Relaxed structures from a DFT study of S on Se's site beside a vacancy of Se across the layer in free-standing monolayer 2H-WSe2

They can include metastable forms and reference structures, such as a clean host or a free molecule. Learned potentials proposed many of the starting structures, and made any amorphous part.

A slab (SSe70W36, charge +2), relaxed in r2SCAN+rVV10:
107
Lattice="19.7951 0 0 -9.8975 17.143 0 0 0 19" pbc="T T F"
Se 3.278 1.908 7.808
Se 6.602 1.905 7.803
Se 9.898 1.902 7.805
Se 13.194 1.905 7.804
Se 16.517 1.908 7.81
Se -1.643 4.742 7.809
Se 1.642 4.742 7.808
Se 4.95 4.763 7.818
Se 8.25 4.763 7.794
Se 11.545 4.762 7.794
Se 14.845 4.763 7.819
Se -3.301 7.622 7.804
Se 0 7.586 7.841
Se 3.301 7.622 7.803
Se 6.6 7.62 7.794
Se 9.898 7.619 7.795
Se 13.195 7.62 7.795
Se -4.947 10.477 7.805
Se -1.648 10.471 7.809
Se 1.647 10.471 7.809
Se 4.947 10.478 7.805
Se 8.248 10.474 7.794
Se 11.547 10.474 7.794
Se -6.597 13.33 7.803
Se -3.303 13.338 7.809
Se 0 13.333 7.814
Se 3.303 13.338 7.809
Se 6.596 13.331 7.804
Se 9.897 13.331 7.819
Se -8.261 16.207 7.809
Se -4.977 16.207 7.84
Se -1.655 16.191 7.809
Se 1.655 16.191 7.809
Se 4.977 16.207 7.842
Se 8.261 16.207 7.81
W 3.246 0.031 9.504
W 6.602 0.013 9.479
W 9.897 -0.002 9.474
W 13.193 0.013 9.481
W 16.549 0.031 9.505
W 4.956 2.843 9.477
W 14.839 2.843 9.478
W 1.791 2.939 9.534
W 8.248 2.863 9.467
W 11.547 2.863 9.468
W 18.004 2.939 9.535
W -3.291 5.728 9.478
W 0 5.652 9.504
W 3.291 5.728 9.477
W 6.61 5.721 9.466
W 9.897 5.714 9.462
W 13.185 5.721 9.467
W -1.663 8.568 9.48
W 1.662 8.568 9.479
W 4.954 8.568 9.467
W 8.247 8.572 9.462
W 11.547 8.572 9.462
W 14.841 8.568 9.468
W -3.298 11.429 9.473
W 0 11.422 9.477
W 3.298 11.429 9.474
W 6.604 11.425 9.468
W 9.897 11.415 9.467
W 13.191 11.425 9.468
W -8.232 14.286 9.477
W -4.958 14.277 9.479
W -1.655 14.289 9.477
W 1.655 14.289 9.477
W 4.958 14.277 9.481
W 8.232 14.286 9.478
W 9.898 16.98 9.535
S 0 1.905 10.475
Se 6.616 1.912 11.147
Se 9.897 1.909 11.134
Se 13.179 1.912 11.148
Se 4.963 4.77 11.129
Se 8.254 4.767 11.134
Se 11.54 4.767 11.135
Se 14.831 4.771 11.131
Se -3.314 7.631 11.148
Se 0 7.609 11.135
Se 3.314 7.63 11.147
Se 6.606 7.622 11.134
Se 9.897 7.619 11.128
Se 13.189 7.622 11.135
Se -4.952 10.474 11.134
Se -1.651 10.475 11.144
Se 1.651 10.475 11.144
Se 4.952 10.474 11.134
Se 8.249 10.468 11.135
Se 11.546 10.468 11.135
Se -6.596 13.315 11.147
Se -3.301 13.333 11.144
Se 0 13.333 11.139
Se 3.3 13.332 11.145
Se 6.596 13.314 11.148
Se 9.898 13.316 11.13
Se -4.958 16.196 11.135
Se -1.65 16.192 11.144
Se 1.649 16.192 11.145
Se 4.958 16.196 11.136
Se 3.339 1.922 11.205
Se 16.457 1.923 11.206
Se -1.685 4.787 11.205
Se 1.685 4.787 11.205
Se -8.244 16.147 11.205
Se 8.244 16.148 11.206

A slab (SSe70W36, charge +2), relaxed in r2SCAN+rVV10:
107
Lattice="19.7951 0 0 -9.8975 17.143 0 0 0 19" pbc="T T F"
Se 6.566 1.902 7.815
Se 9.896 1.9 7.811
Se 13.232 1.907 7.817
Se 4.918 4.74 7.812
Se 14.873 4.74 7.815
Se 8.236 4.76 7.799
Se 11.561 4.757 7.799
Se -3.276 7.589 7.814
Se -0.003 7.571 7.832
Se 3.277 7.593 7.814
Se 6.594 7.614 7.8
Se 9.896 7.615 7.796
Se 13.204 7.617 7.801
Se -4.951 10.471 7.809
Se -1.652 10.466 7.818
Se 1.653 10.463 7.817
Se 4.947 10.472 7.809
Se 8.245 10.491 7.801
Se 11.552 10.488 7.801
Se -3.306 13.342 7.817
Se -0.001 13.33 7.817
Se 3.308 13.346 7.817
Se -6.62 13.368 7.817
Se 6.622 13.366 7.819
Se 9.895 13.361 7.819
Se -4.993 16.208 7.839
Se -1.665 16.2 7.816
Se 1.668 16.196 7.816
Se 4.992 16.211 7.843
Se 3.175 1.907 7.863
Se 16.623 1.906 7.865
Se -1.595 4.66 7.869
Se 1.594 4.659 7.865
Se -8.309 16.293 7.873
Se 8.311 16.297 7.871
W 3.264 0.028 9.528
W 6.575 0.005 9.487
W 13.215 0.011 9.488
W 16.536 0.028 9.531
W 4.919 2.848 9.492
W 14.883 2.849 9.495
W 8.236 2.863 9.471
W 11.556 2.857 9.471
W 0.003 5.675 9.525
W 3.285 5.694 9.49
W 6.579 5.705 9.468
W 9.9 5.705 9.462
W 13.211 5.711 9.469
W 16.507 5.69 9.492
W -4.938 8.555 9.472
W -1.642 8.557 9.487
W 1.637 8.552 9.487
W 4.944 8.554 9.471
W 8.249 8.578 9.463
W 11.544 8.573 9.463
W -6.599 11.445 9.472
W -3.308 11.429 9.477
W 0.003 11.418 9.481
W 3.304 11.434 9.477
W 6.597 11.441 9.473
W 9.9 11.433 9.472
W -4.96 14.289 9.489
W -1.651 14.294 9.481
W 1.649 14.29 9.482
W 4.964 14.287 9.489
W 8.267 14.321 9.498
W 11.527 14.315 9.497
W 0.003 17.136 9.477
W 0 0.14 9.587
W -1.515 2.778 9.574
W 1.506 2.775 9.565
Se 6.59 1.912 11.149
Se 9.895 1.907 11.134
Se 4.94 4.753 11.15
Se 8.243 4.767 11.132
Se 11.553 4.764 11.133
Se 3.295 7.608 11.149
Se 6.602 7.615 11.131
Se 9.896 7.614 11.127
Se 13.195 7.619 11.132
Se -4.955 10.468 11.137
Se -1.655 10.474 11.145
Se 1.657 10.471 11.145
Se 4.951 10.467 11.136
Se 8.247 10.479 11.134
Se 11.55 10.477 11.134
Se -3.3 13.333 11.147
Se -0.002 13.329 11.145
Se 3.301 13.337 11.148
Se -1.655 16.199 11.147
Se 1.657 16.196 11.148
S -0.002 1.9 11.181
Se 3.254 1.93 11.189
Se 13.206 1.916 11.151
Se 16.539 1.928 11.197
Se -1.649 4.72 11.189
Se 1.65 4.715 11.185
Se 14.85 4.755 11.151
Se -3.294 7.605 11.15
Se -0.002 7.607 11.168
Se -6.612 13.343 11.152
Se 6.615 13.339 11.153
Se 9.896 13.331 11.153
Se -8.279 16.211 11.201
Se -4.96 16.19 11.165
Se 4.957 16.191 11.163
Se 8.282 16.213 11.204

A slab (SSe70W36), relaxed in r2SCAN+rVV10:
107
Lattice="19.7951 0 0 -9.8975 17.143 0 0 0 19" pbc="T T F"
Se 6.561 1.903 7.826
Se 9.898 1.903 7.816
Se 13.234 1.903 7.826
Se 4.923 4.746 7.823
Se 14.872 4.746 7.824
Se 8.239 4.755 7.809
Se 11.556 4.755 7.809
Se -3.28 7.586 7.826
Se 0 7.571 7.845
Se 3.28 7.586 7.826
Se 6.589 7.613 7.809
Se 9.898 7.618 7.803
Se 13.206 7.613 7.809
Se -4.948 10.476 7.816
Se -1.648 10.462 7.825
Se 1.648 10.462 7.825
Se 4.948 10.476 7.816
Se 8.247 10.486 7.809
Se 11.548 10.485 7.809
Se -3.31 13.34 7.825
Se 0 13.332 7.823
Se 3.31 13.34 7.825
Se -6.617 13.364 7.826
Se 6.617 13.365 7.826
Se 9.898 13.362 7.823
Se -4.989 16.213 7.845
Se -1.662 16.194 7.825
Se 1.662 16.195 7.825
Se 4.989 16.213 7.845
Se 3.18 1.905 7.874
Se 16.615 1.905 7.874
Se -1.591 4.656 7.874
Se 1.591 4.656 7.874
Se -8.309 16.292 7.874
Se 8.309 16.292 7.875
W 3.262 0.02 9.533
W 6.583 0.004 9.493
W 9.898 0.001 9.483
W 13.213 0.004 9.493
W 16.534 0.021 9.533
W 4.913 2.856 9.499
W 8.237 2.854 9.477
W 11.558 2.854 9.477
W 14.883 2.856 9.5
W -3.281 5.682 9.499
W 0 5.67 9.533
W 3.281 5.682 9.499
W 6.589 5.708 9.475
W 9.898 5.712 9.468
W 13.206 5.708 9.476
W -4.941 8.562 9.477
W -1.646 8.554 9.493
W 1.646 8.554 9.492
W 4.941 8.562 9.477
W 8.247 8.571 9.468
W 11.548 8.571 9.468
W -6.602 11.438 9.477
W -3.301 11.426 9.482
W 0 11.423 9.486
W 3.301 11.426 9.482
W 6.602 11.438 9.477
W 9.898 11.438 9.476
W -8.266 14.316 9.499
W -4.961 14.296 9.493
W -1.653 14.287 9.486
W 1.654 14.287 9.486
W 4.961 14.296 9.493
W 8.266 14.316 9.499
W 0 0.15 9.58
W -1.519 2.781 9.58
W 1.519 2.78 9.58
Se 9.898 1.909 11.14
Se 8.247 4.762 11.136
Se 11.548 4.762 11.136
Se 6.599 7.617 11.136
Se 9.897 7.618 11.131
Se 13.196 7.617 11.136
Se -4.953 10.472 11.14
Se -1.652 10.471 11.149
Se 1.652 10.471 11.149
Se 4.953 10.472 11.14
Se 8.249 10.476 11.136
Se 11.546 10.475 11.136
Se -3.304 13.332 11.149
Se 0 13.332 11.148
Se 3.304 13.332 11.149
Se -1.652 16.194 11.149
Se 1.652 16.194 11.149
S 0 1.904 11.182
Se 3.26 1.925 11.196
Se 6.586 1.911 11.151
Se 13.209 1.911 11.151
Se 16.535 1.925 11.197
Se -1.648 4.716 11.197
Se 1.649 4.716 11.196
Se 4.947 4.76 11.153
Se 14.848 4.76 11.154
Se -3.299 7.604 11.151
Se 0 7.609 11.167
Se 3.299 7.603 11.151
Se -6.611 13.339 11.151
Se 6.611 13.339 11.151
Se 9.898 13.335 11.154
Se -8.286 16.213 11.197
Se -4.956 16.194 11.167
Se 4.956 16.194 11.168
Se 8.286 16.212 11.197

A slab (SSe70W36, charge +1, net moment 1 μB), relaxed in r2SCAN+rVV10:
107
Lattice="19.7951 0 0 -9.8975 17.143 0 0 0 19" pbc="T T F"
Se 6.563 1.902 7.821
Se 9.896 1.902 7.813
Se 13.234 1.906 7.822
Se 4.919 4.743 7.818
Se 14.872 4.743 7.82
Se 8.238 4.758 7.804
Se 11.559 4.755 7.804
Se -3.278 7.586 7.821
Se -0.003 7.571 7.84
Se 3.279 7.589 7.821
Se 6.591 7.613 7.804
Se 9.896 7.617 7.799
Se 13.206 7.615 7.805
Se -4.95 10.474 7.813
Se -1.649 10.464 7.822
Se 1.65 10.462 7.821
Se 4.946 10.474 7.813
Se 8.247 10.489 7.805
Se 11.55 10.486 7.805
Se -3.308 13.34 7.822
Se -0.001 13.331 7.821
Se 3.31 13.344 7.821
Se -6.617 13.367 7.821
Se 6.619 13.365 7.823
Se 9.896 13.363 7.821
Se -4.992 16.211 7.841
Se -1.663 16.198 7.821
Se 1.665 16.195 7.821
Se 4.99 16.213 7.845
Se 3.178 1.906 7.87
Se 16.62 1.905 7.871
Se -1.593 4.658 7.874
Se 1.592 4.657 7.87
Se -8.309 16.292 7.874
Se 8.31 16.296 7.873
W 3.263 0.024 9.531
W 6.578 0.003 9.49
W 13.212 0.008 9.491
W 16.536 0.023 9.533
W 4.916 2.853 9.496
W 8.236 2.859 9.474
W 11.557 2.854 9.474
W 14.884 2.853 9.499
W 0.002 5.672 9.531
W 3.282 5.688 9.495
W 6.584 5.706 9.472
W 9.9 5.709 9.465
W 13.207 5.71 9.473
W 16.511 5.685 9.497
W -4.939 8.559 9.475
W -1.646 8.556 9.491
W 1.642 8.552 9.49
W 4.943 8.558 9.474
W 8.246 8.575 9.465
W 11.546 8.571 9.465
W -6.602 11.442 9.475
W -3.304 11.426 9.48
W 0.002 11.421 9.484
W 3.301 11.431 9.48
W 6.6 11.439 9.475
W 9.899 11.437 9.474
W -4.96 14.294 9.491
W -1.653 14.291 9.484
W 1.651 14.287 9.484
W 4.964 14.292 9.491
W 8.265 14.319 9.499
W 11.529 14.314 9.498
W 0.003 17.141 9.48
W 0 0.146 9.584
W -1.519 2.781 9.58
W 1.511 2.777 9.573
Se 6.588 1.911 11.15
Se 9.896 1.908 11.137
Se 8.245 4.765 11.134
Se 11.55 4.762 11.134
Se 3.298 7.606 11.15
Se 6.601 7.615 11.134
Se 9.896 7.617 11.128
Se 13.196 7.619 11.134
Se -4.955 10.471 11.138
Se -1.653 10.473 11.148
Se 1.654 10.47 11.148
Se 4.952 10.471 11.138
Se 8.249 10.478 11.135
Se 11.548 10.475 11.134
Se -3.302 13.332 11.148
Se -0.002 13.331 11.147
Se 3.303 13.335 11.149
Se -1.653 16.197 11.148
Se 1.654 16.194 11.149
S -0.002 1.902 11.183
Se 3.257 1.928 11.193
Se 13.208 1.914 11.151
Se 16.536 1.926 11.199
Se -1.649 4.72 11.196
Se 1.649 4.715 11.192
Se 4.943 4.757 11.152
Se 14.847 4.758 11.153
Se -3.297 7.604 11.151
Se -0.002 7.609 11.168
Se -6.611 13.341 11.152
Se 6.613 13.338 11.152
Se 9.896 13.334 11.153
Se -8.283 16.212 11.198
Se -4.958 16.192 11.167
Se 4.956 16.193 11.165
Se 8.285 16.213 11.201

A slab (SSe70W36), relaxed in HSE06:
107
Lattice="19.7233 0 0 -9.8616 17.0809 0 0 0 19" pbc="T T F"
Se 6.537 1.897 7.83
Se 9.861 1.896 7.819
Se 13.185 1.897 7.829
Se 4.905 4.729 7.826
Se 8.209 4.739 7.812
Se 11.514 4.739 7.812
Se 14.818 4.729 7.826
Se 0 7.544 7.85
Se -3.269 7.559 7.83
Se 3.268 7.559 7.83
Se 6.565 7.586 7.812
Se 9.862 7.591 7.806
Se 13.158 7.586 7.812
Se -4.93 10.438 7.82
Se -1.642 10.424 7.829
Se 1.642 10.425 7.829
Se 4.93 10.438 7.82
Se 8.218 10.448 7.813
Se 11.506 10.448 7.812
Se -6.592 13.317 7.83
Se -3.297 13.292 7.829
Se 0 13.284 7.828
Se 3.298 13.292 7.829
Se 6.592 13.317 7.83
Se 9.862 13.314 7.826
Se -1.656 16.136 7.829
Se 1.655 16.136 7.829
Se -4.971 16.154 7.849
Se 4.971 16.154 7.849
Se 3.17 1.898 7.877
Se 16.554 1.897 7.876
Se -1.585 4.643 7.877
Se 1.586 4.642 7.877
Se -8.277 16.232 7.877
Se 8.277 16.232 7.876
W 3.251 0.02 9.534
W 6.559 0.005 9.494
W 9.862 0.002 9.483
W 13.164 0.005 9.493
W 16.472 0.02 9.532
W 4.895 2.847 9.499
W 8.207 2.845 9.477
W 11.516 2.845 9.477
W 14.829 2.846 9.498
W 0.001 5.65 9.534
W -3.27 5.662 9.499
W 3.27 5.661 9.5
W 6.565 5.688 9.476
W 9.862 5.692 9.468
W 13.158 5.688 9.475
W -4.924 8.531 9.477
W -1.64 8.523 9.494
W 1.64 8.524 9.494
W 4.924 8.531 9.478
W 8.217 8.541 9.468
W 11.507 8.541 9.468
W -6.579 11.397 9.477
W -3.289 11.386 9.484
W 0 11.382 9.487
W 3.289 11.386 9.484
W 6.578 11.397 9.477
W 9.862 11.397 9.476
W -4.943 14.245 9.494
W -1.648 14.236 9.487
W 1.648 14.236 9.487
W 4.943 14.245 9.493
W -8.237 14.264 9.499
W 8.237 14.264 9.499
W -0.001 0.145 9.579
W -1.517 2.773 9.579
W 1.517 2.773 9.58
Se 6.562 1.905 11.148
Se 9.862 1.903 11.136
Se 13.161 1.905 11.147
Se 8.217 4.745 11.132
Se 11.506 4.745 11.132
Se 14.794 4.742 11.15
Se -3.288 7.576 11.148
Se 3.288 7.576 11.148
Se 6.575 7.59 11.133
Se 9.862 7.591 11.128
Se 13.148 7.589 11.132
Se -4.936 10.435 11.137
Se -1.646 10.433 11.147
Se 1.646 10.433 11.147
Se 4.936 10.435 11.137
Se 8.22 10.438 11.133
Se 11.504 10.438 11.133
Se -6.587 13.292 11.148
Se -3.292 13.284 11.147
Se 0 13.285 11.146
Se 3.292 13.285 11.146
Se 6.587 13.292 11.148
Se -1.646 16.136 11.146
Se 1.646 16.136 11.146
S -0.001 1.897 11.171
Se 3.248 1.919 11.193
Se 16.475 1.919 11.192
Se -1.644 4.699 11.193
Se 1.644 4.699 11.194
Se 4.93 4.743 11.151
Se 0 7.583 11.165
Se 9.862 13.287 11.15
Se -4.937 16.135 11.166
Se 4.938 16.136 11.164
Se -8.257 16.154 11.193
Se 8.256 16.154 11.193

A slab (SSe70W36, charge -1, net moment 1 μB), relaxed in r2SCAN+rVV10:
107
Lattice="19.7951 0 0 -9.8975 17.143 0 0 0 19" pbc="T T F"
Se 3.173 1.878 7.849
Se 6.556 1.896 7.804
Se 9.898 1.901 7.794
Se 13.241 1.908 7.813
Se 4.907 4.735 7.798
Se 14.874 4.748 7.824
Se 8.234 4.75 7.782
Se 11.557 4.755 7.791
Se -3.283 7.588 7.819
Se -0.006 7.572 7.831
Se 3.269 7.58 7.799
Se 6.583 7.61 7.779
Se 9.896 7.617 7.779
Se 13.207 7.613 7.794
Se -4.946 10.476 7.802
Se -1.649 10.461 7.808
Se 1.646 10.463 7.8
Se 4.947 10.477 7.787
Se 8.248 10.489 7.784
Se 11.549 10.488 7.79
Se -3.307 13.338 7.809
Se 0.002 13.333 7.801
Se 3.314 13.345 7.798
Se -6.612 13.363 7.814
Se 6.624 13.375 7.803
Se 9.902 13.37 7.812
Se -4.98 16.203 7.831
Se -1.658 16.192 7.805
Se 1.668 16.197 7.802
Se 5 16.222 7.828
Se -8.278 16.279 7.845
Se 16.625 1.932 7.884
Se 1.568 4.636 7.864
Se -1.606 4.677 7.862
Se 8.345 16.31 7.883
W 6.58 5.702 9.444
W 9.891 5.71 9.442
W 4.934 8.559 9.445
W 8.241 8.57 9.438
W 11.546 8.572 9.447
W 6.6 11.442 9.448
W 6.588 -0.002 9.475
W 9.901 -0.001 9.46
W 13.215 0.004 9.474
W 16.535 0.029 9.521
W 1.495 2.728 9.545
W 4.906 2.846 9.476
W 8.232 2.85 9.451
W 11.556 2.853 9.458
W 14.876 2.859 9.5
W -3.285 5.695 9.502
W -0.019 5.681 9.524
W 3.271 5.677 9.475
W 13.201 5.712 9.463
W -4.945 8.566 9.464
W -1.647 8.56 9.481
W 1.644 8.557 9.47
W -6.6 11.436 9.461
W -3.298 11.427 9.467
W 0.002 11.425 9.464
W 3.301 11.429 9.454
W 9.899 11.439 9.454
W -8.255 14.314 9.49
W -4.953 14.291 9.481
W -1.648 14.285 9.467
W 1.657 14.288 9.461
W 4.963 14.299 9.469
W 8.268 14.317 9.488
W -6.621 17.14 9.524
W 0.083 0.129 9.585
W -1.552 2.855 9.612
Se 6.581 1.91 11.128
Se 9.893 1.908 11.116
Se 13.199 1.908 11.138
Se 4.937 4.755 11.123
Se 8.237 4.76 11.106
Se 11.538 4.762 11.115
Se 14.838 4.765 11.15
Se -3.304 7.619 11.143
Se 3.295 7.599 11.124
Se 6.591 7.613 11.102
Se 9.889 7.617 11.103
Se 13.189 7.621 11.12
Se -4.953 10.475 11.125
Se -1.647 10.476 11.133
Se 1.657 10.474 11.123
Se 4.952 10.47 11.108
Se 8.244 10.474 11.106
Se 11.542 10.475 11.116
Se -6.604 13.332 11.138
Se -3.295 13.33 11.134
Se 0.007 13.333 11.126
Se 3.308 13.332 11.122
Se 6.609 13.339 11.129
Se 9.897 13.332 11.137
Se -1.644 16.192 11.129
Se 1.655 16.192 11.126
Se 4.961 16.194 11.147
S -0.023 1.902 11.17
Se 3.254 1.919 11.172
Se 16.51 1.916 11.204
Se 1.639 4.701 11.163
Se -1.658 4.766 11.221
Se 0.005 7.618 11.154
Se -8.257 16.189 11.208
Se -4.94 16.187 11.159
Se 8.286 16.215 11.18

A slab (SSe70W36, charge -1, net moment 1 μB), relaxed in HSE06:
107
Lattice="19.7233 0 0 -9.8616 17.0809 0 0 0 19" pbc="T T F"
Se 3.166 1.87 7.848
Se 6.535 1.891 7.809
Se 9.863 1.896 7.801
Se 13.19 1.902 7.817
Se 4.894 4.722 7.801
Se 8.207 4.735 7.79
Se 11.515 4.74 7.798
Se 14.818 4.733 7.825
Se -0.004 7.549 7.832
Se -3.272 7.564 7.821
Se 3.261 7.556 7.803
Se 6.562 7.584 7.788
Se 9.861 7.591 7.788
Se 13.158 7.587 7.8
Se -4.928 10.439 7.806
Se -1.641 10.426 7.811
Se 1.642 10.427 7.805
Se 4.931 10.439 7.795
Se 8.22 10.45 7.792
Se 11.508 10.449 7.796
Se -6.586 13.313 7.817
Se -3.293 13.29 7.813
Se 0.003 13.286 7.807
Se 3.302 13.296 7.804
Se 6.599 13.323 7.808
Se 9.866 13.318 7.815
Se -4.959 16.145 7.833
Se -1.65 16.135 7.81
Se 1.661 16.139 7.808
Se -8.244 16.218 7.843
Se 4.98 16.162 7.83
Se 16.559 1.926 7.881
Se 1.567 4.625 7.86
Se -1.6 4.665 7.858
Se 8.313 16.244 7.881
W 6.559 5.683 9.449
W 9.857 5.69 9.448
W 4.919 8.529 9.45
W 8.213 8.54 9.444
W 6.565 0 9.475
W 9.866 0 9.463
W 13.167 0.005 9.474
W 16.474 0.028 9.515
W 1.495 2.724 9.539
W 4.889 2.839 9.474
W 8.203 2.842 9.455
W 11.514 2.844 9.46
W 14.821 2.851 9.497
W -3.272 5.676 9.497
W -0.015 5.663 9.518
W 3.262 5.658 9.473
W 13.153 5.692 9.465
W -4.926 8.537 9.465
W -1.64 8.531 9.479
W 1.639 8.527 9.47
W 11.505 8.542 9.451
W -6.575 11.395 9.462
W -3.285 11.387 9.468
W 0.003 11.385 9.466
W 3.29 11.388 9.457
W 6.578 11.4 9.453
W 9.864 11.396 9.457
W -4.933 14.24 9.48
W -1.642 14.235 9.468
W 1.651 14.237 9.464
W 4.946 14.247 9.47
W -8.225 14.262 9.487
W 8.24 14.263 9.486
W -6.595 17.079 9.521
W 0.083 0.122 9.578
W -1.552 2.849 9.605
Se 6.556 1.904 11.125
Se 9.857 1.902 11.115
Se 13.153 1.902 11.134
Se 4.919 4.738 11.12
Se 8.209 4.744 11.107
Se 11.499 4.746 11.115
Se 14.787 4.749 11.144
Se -3.29 7.592 11.138
Se 0.005 7.591 11.147
Se 3.284 7.571 11.121
Se 6.568 7.586 11.104
Se 9.855 7.59 11.105
Se 13.144 7.594 11.119
Se -4.933 10.439 11.122
Se -1.64 10.439 11.13
Se 1.651 10.436 11.122
Se 4.935 10.433 11.109
Se 8.216 10.437 11.108
Se 11.502 10.438 11.115
Se -6.579 13.286 11.134
Se -3.283 13.283 11.131
Se 0.007 13.286 11.124
Se 3.297 13.285 11.121
Se 6.587 13.292 11.126
Se 9.862 13.285 11.133
Se -1.638 16.135 11.127
Se 1.65 16.135 11.125
Se 4.945 16.137 11.142
S -0.023 1.895 11.153
Se 3.24 1.914 11.165
Se 16.45 1.907 11.195
Se 1.633 4.683 11.154
Se -1.65 4.751 11.212
Se -8.226 16.131 11.2
Se -4.922 16.129 11.154
Se 8.257 16.156 11.171

A slab (SSe70W36, charge -2), relaxed in r2SCAN+rVV10:
107
Lattice="19.7951 0 0 -9.8975 17.143 0 0 0 19" pbc="T T F"
Se 3.18 1.85 7.82
Se 6.559 1.889 7.79
Se 9.9 1.901 7.787
Se 13.243 1.909 7.804
Se -1.614 4.685 7.844
Se 4.89 4.729 7.79
Se 8.228 4.749 7.774
Se 11.554 4.756 7.784
Se 14.869 4.754 7.819
Se -3.282 7.592 7.811
Se -0.01 7.576 7.822
Se 3.261 7.582 7.785
Se 6.576 7.609 7.772
Se 9.892 7.617 7.772
Se 13.204 7.616 7.787
Se -4.943 10.476 7.794
Se -1.645 10.462 7.801
Se 1.647 10.467 7.791
Se 4.945 10.479 7.78
Se 8.245 10.49 7.777
Se 11.549 10.487 7.781
Se -3.299 13.335 7.801
Se 0.007 13.334 7.794
Se 3.317 13.349 7.79
Se -6.603 13.358 7.803
Se 6.624 13.38 7.79
Se 9.902 13.371 7.802
Se -4.965 16.193 7.817
Se -1.649 16.189 7.795
Se 1.674 16.2 7.795
Se 5.008 16.23 7.82
Se -8.248 16.262 7.806
Se 16.639 1.956 7.888
Se 1.544 4.617 7.864
Se 8.372 16.328 7.893
W 8.229 2.846 9.441
W 11.557 2.853 9.45
W 6.571 5.698 9.433
W 9.886 5.709 9.434
W 4.925 8.56 9.436
W 8.236 8.57 9.429
W 11.543 8.573 9.439
W 3.302 11.433 9.446
W 6.598 11.448 9.439
W 9.899 11.439 9.444
W 9.906 -0.001 9.452
W 13.22 0.007 9.467
W 16.532 0.047 9.513
W 1.464 2.65 9.503
W 4.905 2.831 9.461
W 14.869 2.868 9.497
W -3.291 5.703 9.497
W -0.052 5.697 9.52
W 3.256 5.683 9.464
W 13.195 5.716 9.456
W -4.945 8.567 9.456
W -1.644 8.565 9.475
W 1.642 8.562 9.461
W -6.598 11.435 9.452
W -3.294 11.427 9.46
W 0.004 11.428 9.458
W -8.246 14.309 9.478
W -4.944 14.288 9.472
W -1.642 14.285 9.46
W 1.661 14.291 9.454
W 4.968 14.304 9.459
W 8.268 14.315 9.478
W -6.607 17.111 9.512
W -3.301 17.136 9.465
W 0.167 0.138 9.57
W -1.549 2.893 9.628
Se 3.252 1.91 11.149
Se 6.578 1.906 11.117
Se 9.892 1.909 11.106
Se 13.198 1.911 11.133
Se 1.627 4.679 11.128
Se 4.92 4.746 11.103
Se 8.228 4.758 11.094
Se 11.533 4.763 11.106
Se 14.83 4.772 11.146
Se -3.307 7.626 11.138
Se 3.287 7.596 11.116
Se 6.583 7.609 11.089
Se 9.884 7.617 11.093
Se 13.186 7.624 11.112
Se -4.952 10.476 11.116
Se -1.644 10.479 11.127
Se 1.659 10.477 11.116
Se 4.952 10.471 11.098
Se 8.242 10.475 11.095
Se 11.541 10.476 11.106
Se -6.598 13.329 11.129
Se -3.289 13.329 11.127
Se 0.012 13.335 11.119
Se 3.313 13.337 11.113
Se 6.612 13.345 11.121
Se 9.898 13.334 11.123
Se -1.637 16.191 11.121
Se 1.661 16.195 11.119
Se 4.971 16.2 11.14
S -0.039 1.894 11.172
Se 16.508 1.928 11.195
Se -1.673 4.789 11.228
Se 0.005 7.624 11.153
Se -8.236 16.168 11.209
Se -4.928 16.181 11.154
Se 8.308 16.227 11.151

A slab (SSe70W36, charge -2, net moment 2 μB), relaxed in r2SCAN+rVV10:
107
Lattice="19.7951 0 0 -9.8975 17.143 0 0 0 19" pbc="T T F"
Se 6.56 1.9 7.818
Se 9.898 1.901 7.806
Se 13.237 1.9 7.818
Se 4.915 4.741 7.825
Se 14.881 4.741 7.825
Se 8.237 4.754 7.8
Se 11.559 4.754 7.8
Se -3.276 7.586 7.818
Se 0.001 7.573 7.84
Se 3.278 7.585 7.818
Se 6.587 7.611 7.801
Se 9.898 7.618 7.795
Se 13.209 7.611 7.8
Se -4.946 10.476 7.805
Se -1.646 10.464 7.81
Se 1.649 10.464 7.81
Se 4.948 10.476 7.806
Se 8.249 10.488 7.801
Se 11.548 10.488 7.8
Se -3.306 13.34 7.81
Se 0.001 13.332 7.81
Se 3.309 13.34 7.81
Se -6.614 13.368 7.818
Se 6.617 13.368 7.819
Se 9.899 13.372 7.825
Se -4.987 16.212 7.84
Se -1.659 16.193 7.81
Se 1.662 16.193 7.81
Se 4.989 16.212 7.84
Se 3.182 1.906 7.865
Se 16.615 1.906 7.864
Se -1.592 4.658 7.864
Se 1.594 4.657 7.865
Se -8.308 16.29 7.864
Se 8.311 16.291 7.865
W 3.27 0.016 9.528
W 16.527 0.017 9.527
W 4.915 2.848 9.498
W 14.881 2.848 9.497
W 8.238 2.851 9.466
W 11.559 2.851 9.466
W -3.275 5.688 9.497
W 0.001 5.679 9.527
W 3.276 5.688 9.498
W 6.589 5.707 9.467
W 9.898 5.709 9.457
W 13.208 5.707 9.467
W -4.939 8.564 9.465
W -1.643 8.565 9.482
W 1.645 8.564 9.482
W 4.94 8.564 9.466
W 8.245 8.572 9.457
W 11.551 8.572 9.457
W -6.599 11.439 9.466
W -3.296 11.429 9.469
W 0.001 11.424 9.472
W 3.298 11.429 9.469
W 6.601 11.439 9.466
W 9.899 11.439 9.467
W -8.257 14.318 9.498
W -4.95 14.292 9.482
W -1.651 14.286 9.472
W 1.654 14.286 9.472
W 4.953 14.293 9.483
W 8.259 14.318 9.498
W -3.306 17.14 9.483
W 0.001 17.139 9.469
W 3.309 17.14 9.483
W 0.003 0.099 9.59
W -1.563 2.807 9.59
W 1.564 2.805 9.59
S 0 1.904 11.146
Se 6.591 1.905 11.141
Se 9.899 1.906 11.126
Se 13.206 1.905 11.141
Se 4.945 4.758 11.145
Se 8.247 4.759 11.123
Se 11.55 4.76 11.123
Se 14.851 4.758 11.145
Se -3.296 7.61 11.141
Se 3.298 7.61 11.142
Se 6.598 7.617 11.123
Se 9.898 7.618 11.116
Se 13.199 7.617 11.123
Se -4.95 10.474 11.125
Se -1.65 10.476 11.137
Se 1.652 10.476 11.137
Se 4.952 10.474 11.126
Se 8.249 10.477 11.123
Se 11.548 10.477 11.123
Se -6.603 13.338 11.141
Se -3.298 13.33 11.137
Se 0.001 13.332 11.133
Se 3.3 13.331 11.137
Se 6.605 13.338 11.142
Se 9.899 13.337 11.145
Se -1.647 16.19 11.137
Se 1.649 16.19 11.137
Se 3.285 1.909 11.205
Se 16.512 1.909 11.205
Se -1.646 4.746 11.205
Se 1.647 4.745 11.204
Se 0.001 7.616 11.156
Se -8.259 16.199 11.205
Se -4.95 16.19 11.156
Se 4.952 16.191 11.156
Se 8.261 16.2 11.204
